At the r2SCAN+U fit to orders level, VRbF3 [No. 194] (transition: Néel) shows a Curie-Weiss temperature by the fit to orders of -388 K, a magnon bandwidth by the fit to orders of 53 meV and a magnon speed by the fit to orders of 20.0 km/s. As measured, VRbF3 (cubic perovskite, Pm-3m) has a Curie-Weiss temperature of -190 K (magnetic susceptibility).
According to r2SCAN+U fit to orders, Fe2BaO4 [No. 157] (transition: Néel) has a Curie-Weiss temperature by the fit to orders of -1348 K.
According to r2SCAN+rVV10 fit to orders, MnLiSb [No. 129] (transition: Néel) has a Curie-Weiss temperature by the fit to orders of -1431 K.
According to r2SCAN+U fit to orders, 1T-MnO2 [No. 164] (transition: Curie) has a Curie-Weiss temperature by the fit to orders of 150 K, a magnon bandwidth by the fit to orders of 42 meV and a spin-wave stiffness by the fit to orders of 14 meV Å². In the lab, MnO2 (phase not stated) shows a Curie-Weiss temperature of -480 K.
At the r2SCAN+rVV10 fit to orders level, Ni2SeBr2 [No. 164] (transition: Néel) shows a Curie-Weiss temperature by the fit to orders of -1026 K, a magnon bandwidth by the fit to orders of 216 meV and a magnon speed by the fit to orders of 88.9 km/s.
At the r2SCAN+U fit to orders level, NaFeO2 [C2] (transition: Néel) shows a Curie-Weiss temperature by the fit to orders of -1240 K, a magnon bandwidth by the fit to orders of 125 meV and a magnon speed by the fit to orders of 38.0 km/s.
At the r2SCAN+U fit to orders level, MnCsCl3 [No. 194] (transition: Néel) shows a Curie-Weiss temperature by the fit to orders of -98 K. Experimentally, MnCsCl3 (trigonal, R-3m) has a Curie-Weiss temperature of -145 K.
At the r2SCAN+U fit to orders level, hematite (Fe2O3) (transition: Néel) shows a Curie-Weiss temperature by the fit to orders of -1040 K, a magnon bandwidth by the fit to orders of 110 meV and a magnon speed by the fit to orders of 33.3 km/s. As measured, it has a Curie-Weiss temperature of -2940 K (hematite).